Computed values

When rhombohedral KNbO3 (space group R3m) (at 2 GPa) is calculated with MACE-MPA-0 (machine-learned potential), the elastic stiffness constant C44 is 30.00 GPa, the νH is 0.353, the longitudinal sound speed in the polycrystalline material is 5.955 km s⁻¹, the vt (polycrystal) is 2.841 km s⁻¹ and the θD from elastic constants is 400.0 K.
When PtNi2TeO6 (space group R3) is calculated with GGA-PBE, the volume per atom is 11.6 A^3/atom.
We ran GGA-PBEsol on Ga7BP8 (space group Pm) (on the lattice of Ga7BAs8) and found that its wavenumber of the lowest-lying optical phonon at the Brillouin zone centre (negative if imaginary) is 85.70 cm^-1.
We ran GGA-PBEsol on sodium tin arsenide (NaSn2As2) (space group R-3m) and found that its E_form is -0.25 eV/atom.
We ran GGA-PBEsol on the Ru-Rh-Co-Al compound Ru4RhCoAl6 (space group P4mm) (biaxially strained by +1.5% in the (001) plane) and found that its volume per atom is 13.2 A^3/atom.
We ran rigid-ion Morse (force field) on GeSi2O6 (space group C2) (uniaxial strain ε = +0.5% along [010]) and found that its energy difference ΔE with respect to the unstrained lattice is 0.069 meV atom⁻¹ and its uniaxial stress σ (positive in tension) is 0.320 GPa.
We ran GGA-PBEsol on vanadium cobalt nickel silicide (VCo2NiSi2) (space group P2_1/m) (uniaxial strain ε = +0.5% along [001]) and found that its cell length a is 5.516 angstrom, its b lattice parameter is 3.539 angstrom, its c lattice constant is 6.907 angstrom, its D_calc is 6.987 g cm⁻³, its ⟨dNN⟩ is 2.290 angstrom and its shortest Co nearest-neighbour distance is 2.207 angstrom.
We ran GGA-PBEsol on magnesium beryllium oxide (MgBeO2) (space group P3m1) (uniaxial strain ε = +0.5% along [1-100]) and found that its theoretical minimum direct band gap is 4.481 eV.
When ordered InHf0.5Zr0.5Si (space group P-3m1) (under an applied pressure of 8 GPa) is calculated with PET-OMAD-S (machine-learned potential), the volume per atom is 17.6 A^3/atom.
When lanthanum digermanide (space group I4/mmm) is calculated with r²SCAN, the E_form is -0.51 eV/atom.
When LN (space group C2/m) is calculated with r2SCAN+rVV10, the average electron effective mass is 1.33 m0.
We ran GGA-PBE on a sheet of Sn2S2SeTe (remark: doubtful: the cells may differ in a second way, such as a distortion that only some of them made, so their differences needn't come from the stated change) and found that its theoretical energy gap is 0.00 eV.
We ran PBE+D3 on Si3C5 (space group P-43m) and found that its theoretical energy gap is 1.44 eV.
We ran GGA-PBEsol on Pb4FeRuTa2O12 (space group I4/mmm) and found that its cell length a is 5.631 angstrom, its c lattice constant is 16.06 angstrom, its D_calc is 10.04 g cm⁻³ and its ⟨dNN⟩ is 2.114 angstrom.
We ran WC on indium gallium antimonide (In2GaSb3) (space group P3m1) and found that its near-Fermi-level density of states (DOS, window half-width ≈ 0.2 eV) is 0.043 states/eV per atom.
We ran GGA-PBE on lithium hafnium phosphide (Li5HfP3) (space group C2/c) (biaxially strained by -0.8% in the (001) plane) and found that its energy difference ΔE with respect to the unstrained lattice is 0.739 meV atom⁻¹ and its direction-averaged in-plane stress σip (positive for tension) is -0.794 GPa.